First-principles data

DFT (r2SCAN) predicts that the (11-21) surface of Os3Hf3GeAs2 (space group P-62m) has a surface energy of 1.5 J/m^2.

DFT (r2SCAN) predicts that the (1 2 1) surface of bismuth selenite (Bi2(SeO3)3) (space group Pnma) has a surface energy of 0.3 J/m^2.

RPBE gives the (100) surface of SrMg4Pd2 (space group P42/mnm) (remark: on (100), next to Mg, Pd and Sr) a RPBE dissociative adsorption energy of H2 (adjacent fragments) of -0.49 eV.

hybrid DFT (HSE06) gives Zn2HgMgSe4 (space group I-42m) a magnetic moment per atom of 0.0 μB per atom.

hybrid DFT (HSE06) gives TiNdLiO4 (space group P4/nmm) (remark: 4f levels left out) a calculated VBM–CBM gap of 4.1 eV.

DFT (r2SCAN) gives Lu2NiAg (space group P4/mmm) a density of 10.83 g/cm³, an E_hull (compound itself excluded from the hull) of 18 meV/atom, an energy of cohesion of 4.41 eV atom⁻¹ and a N(EF) of 0.62 per eV per atom.

DD-RSH-CAM with spin-orbit coupling predicts that CuAu-I In0.5Al0.5As has a calculated VBM–CBM gap of 1.6 eV.

DFT (r2SCAN) predicts that the (0 0 1) surface of AgNiLa (space group Pnma) (no spin) has a surface energy of 1.1 J/m^2.

DFT (r2SCAN) predicts that ScLi5O4 (space group Pbca) has a density of 2.39 g/cm³, an E_hull (compound itself excluded from the hull) of 70 meV/atom and an energy of cohesion of 4.75 eV atom⁻¹.

hybrid DFT (HSE06) predicts that CaGeO3 perovskite (space group Pnma) has a calculated smallest direct gap of 3.96 eV.

DFT (r2SCAN) gives Ta6Co16Si7 (space group Fm-3m) a calculated VBM–CBM gap of 0.0 eV.

DFT (r2SCAN) predicts that the (0001) surface of Sr3Al5 (space group P63/mmc) has a surface energy of 0.6 J/m^2.